First-principles data

4H-silicon carbide, carbon–silicon divacancy, 4H polytype, charge -3, spin 1/2, on the hexagonal site of C and the quasi-cubic site of Si, about Cs symmetry, nucleus: Si with 3 C at 1.90 to 1.95 Å, 3.06 Å from the atom with the most spin, mean of 2 alike by DD-PBE0 on HSE06 geometries -> net unpaired spin inside the atomic Voronoi polyhedron 0.099 electrons
silicon, substitutional Pt dopant, charge +1, spin 1/2, about C3v symmetry, nucleus: Si with 3 Si at 2.35 to 2.36 Å and 1 Pt at 2.37 Å, with the most spin by PBEsol on HSE06 geometries -> net unpaired spin inside the atomic Voronoi polyhedron 0.175 electrons
monoclinic hafnium oxide (P21/c), Mn replacing Hf, charge 0, spin 3/2, about C1 symmetry, nucleus: Mn with 6 O at 1.84 to 2.16 Å, part of the defect and with the most spin by DD-PBE0 on HSE06 geometries -> net unpaired spin inside the atomic Voronoi polyhedron 3.062 electrons
alpha-quartz silica, C replacing O, charge 0, spin 1, about C1 symmetry, nucleus: Si with 3 O at 1.61 to 1.62 Å and 1 C at 1.79 Å, 1.79 Å from the atom with the most spin, the higher in isotropic coupling's size of 2 such by HSE06 -> net unpaired spin inside the atomic Voronoi polyhedron 0.045 electrons, Ns↑ − Ns↓ in the atom's PAW sphere -0.007 electrons, p-orbital spin population in the atom's PAW sphere -0.003 electrons, d-orbital spin population in the atom's PAW sphere 0.019 electrons
beta-Si3N4 (P63/m), As on N's site, charge -1, spin 1/2, on the N site with 3 Si at a mean 1.74 Å, about C1 symmetry, nucleus: Si with 4 N at 1.72 to 1.80 Å and 1 Si at 2.44 Å, 2.44 Å from the atom with the most spin by PBEsol on HSE06 geometries (remark: this charge is never the stable one) -> net unpaired spin inside the atomic Voronoi polyhedron 0.164 electrons
IGZO (P2/m), N at an interstitial site, Ga and Zn ordered in rows, charge +2, spin 1/2, about Cs symmetry, nucleus: In with 6 O at 2.10 to 2.39 Å, 3.07 Å from the atom with the most spin, mean of 2 alike by r2SCAN on HSE06 geometries -> net unpaired spin inside the atomic Voronoi polyhedron 0.005 electrons